Computed values

Calculations on CrO4V (space group C2/m) with HSE06, on the structure from r2SCAN+U, of the electrons alone, at long wavelengths yield a birefringence of 0.183 and a refractive index (RI) of 2.366.